First-principles data

We ran B3LYP-D4/C-PCM on the second transition state in the aqueous cleavage of the Si-O bond of SiF3-OSi(CH3)3 (a cluster model of a silylated oxide or low-k film) by OH⁻ (3 further explicit waters, etchant at 1 mol/L, associative path; at this point: Si-O forms) and found that its Si-O distance (bond to the leaving group) is 1.712 Å, its magnitude of the imaginary frequency is 62 cm-1, its Si-O distance (forming bond) is 2.824 Å and its angle between the forming bond and the bond to the leaving group is 83 degrees.
When aqueous Si(CH3)3-OSi(CH3)2(OSi(CH3)3) (before any attack on the bond shown by the dash) is calculated with B3LYP-D4/C-PCM, the Si-O distance (bond to the leaving group) is 1.665 Å.
When the second transition state in the aqueous cleavage of the Si-O bond of Si(OH)3-OSiH3 (a cluster model of SiO2) by water (helped by NH4⁺) (3 further explicit waters, etchant at 1 mol/L, associative path; at this point: H transfer) is calculated with B3LYP-D4/C-PCM, the Si-O distance (bond to the leaving group) is 1.862 Å and the magnitude of the imaginary frequency is 574 cm-1.
We ran B3LYP-D4/C-PCM on the second transition state in the aqueous cleavage of the Si-O bond of Si(CH2Cl)(OH)2-OSiH3 (a cluster model of a low-k film or a silane's monolayer) by HF with H3O⁺ (3 further explicit waters, etchant at 1 mol/L, its parts already together, associative path; at this point: H transfer) and found that its Si-O distance (bond to the leaving group) is 1.821 Å and its magnitude of the imaginary frequency is 488 cm-1.
When the third transition state in the aqueous cleavage of the Si-O bond of SiF3-OPO(OH)2 (a cluster model of phosphosilicate glass) by HF (3 further explicit waters, etchant at 1 mol/L, associative path; at this point: H transfer) is calculated with B3LYP-D4/C-PCM, the Si-O distance (bond to the leaving group) is 2.007 Å and the magnitude of the imaginary frequency is 70 cm-1.
We ran B3LYP-D4/C-PCM on the second transition state in the aqueous cleavage of the Si-O bond of Si(OSi(OH)3)2F-OSi(OH)3 (a cluster model of SiO2) by F⁻ (3 further explicit waters, etchant at 1 mol/L, associative path; at this point: Si-O breaks) and found that its Si-O distance (bond to the leaving group) is 2.338 Å and its magnitude of the imaginary frequency is 162 cm-1.
When the second transition state in the aqueous cleavage of the Si-O bond of Si(OH)2-O in the ring Si(OH)2O(Si(OH)2O)3 (a cluster model of SiO2) by HF (3 further explicit waters, etchant at 1 mol/L, associative path; at this point: H transfer) is calculated with B3LYP-D4/C-PCM, the Si-O distance (bond to the leaving group) is 1.712 Å and the magnitude of the imaginary frequency is 327 cm-1.
We ran B3LYP-D4/C-PCM on the first intermediate in the aqueous cleavage of the Si-O bond of SiF3-OSi(OH)3 (a cluster model of SiO2) by H3PO4 (3 further explicit waters, etchant at 1 mol/L, associative path; at this point: adduct) and found that its Si-O distance (bond to the leaving group) is 1.640 Å.
We ran B3LYP-D4/C-PCM on the first intermediate in the aqueous cleavage of the Si-O bond of Si(OSiH3)F2-OSiH3 (a cluster model of SiO2) by water (helped by H2PO4⁻) (3 further explicit waters, etchant at 1 mol/L, associative path; at this point: adduct) and found that its Si-O distance (bond to the leaving group) is 1.647 Å.
When the intermediate in the aqueous cleavage of the Si-O bond of Si(OSiH3)2(CH3)-OSiH3 (a cluster model of a low-k organosilicate) by water (helped by NH3) (3 further explicit waters, etchant at 1 mol/L, associative path; at this point: adduct) is calculated with B3LYP-D4/C-PCM, the Si-O distance (bond to the leaving group) is 1.821 Å.
When the third transition state in the aqueous cleavage of the Si-O bond of Si(OH)3-OSi(OH)3 (a cluster model of SiO2) by water (helped by H3PO4) (3 further explicit waters, etchant at 1 mol/L, associative path; at this point: Si-O breaks and 2 H transfers) is calculated with B3LYP-D4/C-PCM, the Si-O distance (bond to the leaving group) is 2.071 Å and the magnitude of the imaginary frequency is 453 cm-1.
We ran B3LYP-D4/C-PCM on the first transition state in the aqueous cleavage of the Si-O bond of SiF2-O in the ring SiF2O(SiH2O)4 (a cluster model of SiO2) by acid hydrolysis with H3O⁺ (3 further explicit waters, etchant at 1 mol/L, associative path; at this point: Si-O forms) and found that its Si-O distance (bond to the leaving group) is 1.634 Å, its magnitude of the imaginary frequency is 141 cm-1, its Si-O distance (forming bond) is 2.371 Å and its angle between the forming bond and the bond to the leaving group is 82 degrees.
We ran B3LYP-D4/C-PCM on the first transition state in the aqueous cleavage of the Si-O bond of Si(OPO(OH)2)(OSiH3)2-OSiH3 (a cluster model of SiO2) by HF2⁻ (3 further explicit waters, etchant at 1 mol/L, associative path; at this point: Si-F forms and H transfer) and found that its Si-O distance (bond to the leaving group) is 1.623 Å, its magnitude of the imaginary frequency is 139 cm-1, its Si-F distance (forming bond) is 2.264 Å and its angle between the forming bond and the bond to the leaving group is 80 degrees.
When the intermediate in the aqueous cleavage of the Si-O bond of SiH2(OH)-OSiH3 (a cluster model of hydrogen silsesquioxane) by F⁻ (3 further explicit waters, etchant at 1 mol/L, associative path; at this point: adduct) is calculated with B3LYP-D4/C-PCM, the Si-O distance (bond to the leaving group) is 1.794 Å, the Si-F distance (new bond) is 1.771 Å and the angle between the new bond and the bond to the leaving group is 179 degrees.
We ran B3LYP-D4/C-PCM on the second intermediate in the aqueous cleavage of the Si-O bond of Si(NH2)3-OSiH3 (a cluster model of silicon oxynitride) by acid hydrolysis with H3O⁺ (3 further explicit waters, etchant at 1 mol/L, associative path; at this point: adduct) and found that its Si-O distance (bond to the leaving group) is 1.654 Å.
When the second transition state in the aqueous cleavage of the Si-O bond of Si(OSiH3)F2-OSiH3 (a cluster model of SiO2) by water (helped by F⁻) (3 further explicit waters, etchant at 1 mol/L, associative path; at this point: H transfer) is calculated with B3LYP-D4/C-PCM, the Si-O distance (bond to the leaving group) is 1.658 Å and the magnitude of the imaginary frequency is 122 cm-1.
When the transition state of the gas-phase reaction CH3C(O)OH + Si(OH)3(Si(OH)3) → SiH(OH)3 + Si(OH)3(OC(O)(CH3)) (singlet path; second reactant: a molecular model of an oxygen vacancy, which is an Si-Si bond; surface modeled: silica) is calculated with ωB97X-D3(BJ), the Si-O distance (forming bond) is 1.80 Å and the Si-O Mayer bond order (forming bond) is 0.73.
We ran B3LYP-D4/C-PCM on the second intermediate in the aqueous cleavage of the Si-O bond of SiF3-OSi(OH)3 (a cluster model of SiO2) by water (helped by H2PO4⁻) (3 further explicit waters, etchant at 1 mol/L, associative path; at this point: adduct) and found that its Si-O distance (bond to the leaving group) is 1.659 Å.
When the intermediate in the aqueous cleavage of the Si-O bond of Si(OH)3-OAl(OH)2(H2O) (a cluster model of a silicate of Al) by F⁻ (3 further explicit waters, etchant at 1 mol/L, associative path; at this point: adduct) is calculated with B3LYP-D4/C-PCM, the Si-O distance (bond to the leaving group) is 1.845 Å, the Si-F distance (new bond) is 1.725 Å and the angle between the new bond and the bond to the leaving group is 177 degrees.
When the first transition state in the aqueous cleavage of the Si-O bond of Si(OCH3)2(CH2OC(O)(CH2CH2CH3))-OCH3 by acid hydrolysis with H3O⁺ (3 further explicit waters, etchant at 1 mol/L, associative path; at this point: Si-O forms and H transfer) is calculated with B3LYP-D4/C-PCM, the Si-O distance (bond to the leaving group) is 1.633 Å, the magnitude of the imaginary frequency is 171 cm-1, the Si-O distance (forming bond) is 2.334 Å and the angle between the forming bond and the bond to the leaving group is 81 degrees.
When the first intermediate in the aqueous cleavage of the Si-O bond of Si(OSi(OH)3)(OH)2-OSi(OH)3 (a cluster model of SiO2) by HF2⁻ (3 further explicit waters, etchant at 1 mol/L, associative path; at this point: adduct) is calculated with B3LYP-D4/C-PCM, the Si-O distance (bond to the leaving group) is 1.725 Å, the Si-F distance (new bond) is 1.737 Å and the angle between the new bond and the bond to the leaving group is 177 degrees.
We ran ωB97X-D3(BJ) on the transition state of the gas-phase reaction Al(CH3CH(CH3)O)(CH3)2 + Si(OH)3(Si(OH)3) → Al(Si(OH)3)(CH3)2 + Si(OH)3(OCH(CH3)2) (singlet path, step 2 of 2; second reactant: a molecular model of an oxygen vacancy, which is an Si-Si bond; surface modeled: silica) (remark: another of the model's groups binds in the highest saddle, which may lie too low) and found that its Si-O distance (bond that the reaction forms) is 1.69 Å and its Si-O Mayer bond order (bond that the reaction forms) is 0.92.
When the first intermediate in the cleavage of the Si–O bond of the SiO₂ cluster model SiF₃-OSi(OSiH₃)₃ by HF₂⁻ in water (3 further explicit waters, etchant at 1 mol/L, associative path; at this point: adduct) is calculated with B3LYP-D4/C-PCM, the Si-O distance (bond to the leaving group) is 1.654 Å.
When the third transition state in the aqueous cleavage of the Si-O bond of Si(OSiH3)2Cl-OSiH3 (a cluster model of SiO2) by water (3 further explicit waters, in pure water, associative path; at this point: H transfer) is calculated with B3LYP-D4/C-PCM, the Si-O distance (bond to the leaving group) is 1.858 Å and the magnitude of the imaginary frequency is 536 cm-1.
We ran B3LYP-D4/C-PCM on the fourth transition state in the aqueous cleavage of the Si-O bond of SiF3-OSi(NH2)3 (a cluster model of silicon oxynitride) by water (3 further explicit waters, in pure water, associative path; at this point: Si-O breaks) and found that its Si-O distance (bond to the leaving group) is 2.437 Å and its magnitude of the imaginary frequency is 37 cm-1.
When the second transition state in the aqueous cleavage of the Si-O bond of Si(NHSiH3)2(OH)-OSiH3 (a cluster model of silicon oxynitride) by HF2⁻ (3 further explicit waters, etchant at 1 mol/L, associative path; at this point: Si-O breaks and H transfer) is calculated with B3LYP-D4/C-PCM, the Si-O distance (bond to the leaving group) is 1.936 Å and the magnitude of the imaginary frequency is 166 cm-1.
We ran B3LYP-D4/C-PCM on the second transition state for Si–O bond cleavage in Si(OSiH₃)₂F-OSiH₃ (SiO₂ cluster model) by HF in aqueous solution (3 further explicit waters, etchant at 1 mol/L, associative path; at this point: Si-O breaks and H transfer) and found that its Si-O distance (bond to the leaving group) is 2.279 Å and its magnitude of the imaginary frequency is 151 cm-1.
When the third transition state in the aqueous cleavage of the Si-O bond of Si(OH)3-OAs(OH)2 (a cluster model of arsenic-doped oxide) by water (helped by H3PO4) (3 further explicit waters, etchant at 1 mol/L, associative path; at this point: Si-O breaks and 2 H transfers) is calculated with B3LYP-D4/C-PCM, the Si-O distance (bond to the leaving group) is 2.209 Å and the magnitude of the imaginary frequency is 151 cm-1.
We ran B3LYP-D4/C-PCM on the intermediate in the aqueous cleavage of the Si-O bond of Si(OH)-O at a corner of the cube Si8O12, whose other corners bear H (a cluster model of SiO2) by HF2⁻ (3 further explicit waters, etchant at 1 mol/L, associative path; at this point: adduct) and found that its Si-O distance (bond to the leaving group) is 1.657 Å, its Si-F distance (new bond) is 1.911 Å and its angle between the new bond and the bond to the leaving group is 85 degrees.
When the first transition state in the aqueous cleavage of the Si-O bond of Si((CH2)3NH2)(OH)2-OSiH3 (a cluster model of a low-k film or a silane's monolayer) by OH⁻ (3 further explicit waters, etchant at 1 mol/L, associative path; at this point: Si-O forms) is calculated with B3LYP-D4/C-PCM, the Si-O distance (bond to the leaving group) is 1.686 Å, the magnitude of the imaginary frequency is 178 cm-1, the Si-O distance (forming bond) is 2.380 Å and the angle between the forming bond and the bond to the leaving group is 174 degrees.
When the first transition state for Si–O bond cleavage in Si(OH)₃-OSi(OH)₃ (SiO₂ cluster model) by H₃PO₄ in water (3 further explicit waters, etchant at 1 mol/L, associative path; at this point: Si-O forms) is calculated with B3LYP-D4/C-PCM, the Si-O distance (bond to the leaving group) is 1.636 Å, the magnitude of the imaginary frequency is 104 cm-1, the Si-O distance (forming bond) is 2.243 Å and the angle between the forming bond and the bond to the leaving group is 81 degrees.
When the intermediate species in Si–O bond rupture via F⁻ attack on Si(OH)₃-OSi(OSiH₃)₃ (a molecular model of SiO₂) in aqueous medium (3 further explicit waters, etchant at 1 mol/L, associative path; at this point: adduct) is calculated with B3LYP-D4/C-PCM, the Si-O distance (bond to the leaving group) is 1.733 Å, the Si-F distance (new bond) is 1.756 Å and the angle between the new bond and the bond to the leaving group is 179 degrees.